{"formula": "amorphous InZnO_x (In/Zn = 2/1)", "case": "In atom (bonded to 5 O; 3.81 Å from the defect) at an O vacancy (charge 0; the missing O was bonded to 3 In and 1 Zn; nearest metals In at 1.7 Å, In at 2.2 Å, Zn at 2.3 Å, In at 2.7 Å and Zn at 3.4 Å)", "xc": "LAK on r2SCAN geometries", "remark": "such values missed their lab check, which had only other elements; a learned potential made the glass; it may ionize in a larger cell", "¹¹⁵In quadrupolar coupling constant C_Q [MHz]": -135}